one O atom on free-standing graphene with a single C vacancy whose 3 rim atoms are replaced by N / RPBE-D3(0) on r²SCAN+rVV10 geometries (remark: r2SCAN+rVV10 missed the one such barrier measured; bonds of the sheet break open; partly strain, at r2SCAN+rVV10's lattice constant) / activation energy for crossing the sheet from the site where it lands 2.44 eV / TS energy for crossing the sheet (free-atom reference) -0.52 eV / energy at the through-sheet transition state with respect to half an O2 molecule 2.36 eV / penetration TS energy referenced to an adatom on the defect-free sheet 1.30 eV
one Pb atom on free-standing monolayer 1H-MoSe2 with two neighbouring empty Se columns / r²SCAN+rVV10 (remark: not checked against measurements; leaving the opening costs more) / permeation barrier across the sheet, referenced to the landing site 1.94 eV